Compound	Space group	Case	expt.	Theory	Remark	Result
CoZrHfP	P21/m	-1.5% uniaxial strain along [100]	-	PBE	-	distance from Zr to its farthest first-shell neighbor 2.830 angstrom; mean strain normal to the load axis 0.446 %
VMoS2Se2	P3m1	-	-	LDA	-	density of electronic states g(E) within roughly 0.2 eV on either side of the Fermi level 0.558 states/eV per atom; maximum atom-resolved spin moment 0.001 μ_B; spin polarization around the Fermi energy -32.55 %
V3TaO8	Cmmm	+1.6% biaxial strain in the (100) plane, other dimensions held	-	PBEsol	-	maximum atom-resolved spin moment 1.347 μ_B; E(ε) − E(0) 9.510 meV per atom; mean in-plane stress (negative in compression) 9.298 GPa
NbV2MoS6	R3	+1% biaxial strain in the (0001) plane	-	BLYP	doubtful: it relaxed to a cell whose proportions differ from the given one's by over 8%	cell volume per atom 18.8 Å^3/atom
PtHfS4	-	two-dimensional crystal, +0.5% biaxial strain in its plane	-	HSE03	-	ionisation energy 6.43 eV
GeSi5N8	I-4	-	-	GFN1-xTB (tight binding)	-	effective mass of electrons 0.93 mₑ
GaS	-	sheet	-	PBEsol	-	ionisation energy 6.31 eV
CoRh	P4/mmm	at 12 GPa	-	PBEsol	-	density of electronic states g(E) within roughly 0.2 eV on either side of the Fermi level 1.206 states/eV per atom; spin polarization around the Fermi energy -26.02 %; maximum atom-resolved spin moment 1.734 μ_B
Ba2Co2OS2F2	I4/mmm	-	-	PBE	-	calculated VBM–CBM gap 0.00 eV
ordered Mg0.5Zn0.5O	Pmc21	+1.6% uniaxial strain along [100], other dimensions held	-	PET-MAD-S 1.6 (machine-learned potential)	-	minimum optical phonon frequency ω_min at the Γ point (imaginary modes negative) 102.3 cm⁻¹
BiNbCl	R3m	-	-	LDA	-	average Fermi velocity 4.670 10⁵ m/s
wurtzite MgO	-	at 1.5 GPa	-	PBEsol+D3	-	effective mass of electrons 0.34 mₑ
LiRbO8Br2	R3m	-	-	HSE06@PBE	-	calculated VBM–CBM gap 4.64 eV
ZrCu	Cm	-0.5% biaxial strain in the (001) plane	-	EAM (force field)	doubtful: it relaxed to a cell whose proportions differ from the given one's by over 8%	E(ε) − E(0) 0.734 meV per atom; mean in-plane stress (negative in compression) -1.270 GPa
Pt3ZrSi3Ge	Pm	-1% biaxial strain in the (001) plane	-	PBEsol	-	density of electronic states g(E) within roughly 0.2 eV on either side of the Fermi level 0.463 states/eV per atom; E(ε) − E(0) 1.978 meV per atom; mean in-plane stress (negative in compression) -1.948 GPa
ordered PdSe0.75S1.25	R3	+0.8% biaxial strain in the (0001) plane	-	PBEsol	-	density of electronic states g(E) within roughly 0.4 eV on either side of the Fermi level 0.579 states/eV per atom; E(ε) − E(0) 0.756 meV per atom; mean in-plane stress (negative in compression) 1.034 GPa
Pb3Si5	Amm2	on the lattice of Sn3Si5	-	PBEsol	-	density of electronic states g(E) within roughly 0.2 eV on either side of the Fermi level 0.209 states/eV per atom
ZnMn2Te3	P-3m1	-1.5% uniaxial strain along [0001]	-	LDA	-	cell volume per atom 20.8 Å^3/atom
ordered Ge0.75Sn0.25	P-3m1	-1.6% biaxial strain in the (0001) plane	-	SevenNet-l3i5 (machine-learned potential)	-	E(ε) − E(0) 3.621 meV per atom; mean in-plane stress (negative in compression) -1.369 GPa
Al2B2N3P	Pmm2	-	-	HSE06@PBE	-	calculated Eg (direct) 2.309 eV
ilmenite-type ZnSnO3	R-3	-	-	optB88-vdW	-	effective mass of electrons 0.20 mₑ
Al6N5P	P3m1	on the lattice of Ga6N5P	-	PBEsol	-	density of electronic states g(E) within roughly 0.4 eV on either side of the Fermi level 0.085 states/eV per atom
NaK2Cl3	I4/mmm	-1% biaxial strain in the (001) plane	-	vdW-DF-cx	-	hole effective mass mh* harmonically averaged over directions 1.828 mₑ; E(ε) − E(0) 0.901 meV per atom; mean in-plane stress (negative in compression) -0.530 GPa
Al4Co	I4/m	+0.8% uniaxial strain along [001]	-	EAM (force field)	-	cell volume per atom 15.5 Å^3/atom
Fe4CoPdNi2	Amm2	+3% biaxial strain in the (001) plane	-	EAM (force field)	-	E(ε) − E(0) 11.98 meV per atom; mean in-plane stress (negative in compression) 5.087 GPa
NiIrW2	Pmmm	-	-	PBE	-	incompressibility 298 GPa
Al4CuRh	I422	+1% uniaxial strain along [001]	-	PBEsol	-	calculated VBM–CBM gap 0.00 eV
C	Fd-3m	-	density 3.52 g/cm³ (diamond, natural), a = 3.567 Å (diamond, 300 K)	PBEsol	-	density 3.557 g/cm3; mean nearest-neighbour (NN) spacing 1.539 angstrom; unit-cell parameter a 3.553 angstrom; average distance from the C site to its 4 nearest neighbors 1.539 angstrom
Pd3Ni	Pm-3m	-	-	PBE	doubtful	magnetization M 0.35 μ_B/atom
TiSiO4	C2	+4.5% uniaxial strain along [001], other dimensions held	-	r²SCAN	-	calculated VBM–CBM gap 3.96 eV
zinc-blende AlAs	F-43m	-0.5% biaxial strain in the (001) plane	unstrained AlAs (F-43m): band gap 2.2 eV (0 K)	GW (G0W0 from PBE)	-	calculated VBM–CBM gap 2.05 eV
Fe2PBr	P3m1	-	-	rev-vdW-DF2	not the ground state	density 4.921 g/cm3; mean nearest-neighbour (NN) spacing 2.290 angstrom; unit-cell parameter a 3.555 angstrom; length of lattice vector c 6.862 angstrom; d_avg (Fe site to first-shell neighbours) 2.218 angstrom